Computed values

band alignment (HSE06, as a correction to r2SCAN) gives the (100) face of ScAlO3 (scandium aluminate) (Pnma) an electron barrier height Φ_e from cubic SiC calculated with HSE06 of 2.66 eV, a HSE06 hole injection barrier from cubic SiC of 1.78 eV and a HSE06 barrier height min(Φ_e, Φ_h) from SiC (cubic) for the most stable surface orientation of 1.78 eV.